{"formula": "Nb2MoGa2", "sg": "P4/mbm, tetragonal", "case": "(101) face, 10.9 Å film", "xc": "r²SCAN", "work function φ [eV]": 4.01}
{"formula": "dimolybdenum carbide", "sg": "Pbcn, orthorhombic", "case": "(110) face, 7.4 Å film", "xc": "GGA-PBEsol", "work function φ [eV]": 3.83, "lab value": "Mo2C (phase not stated): work function 4.74 eV"}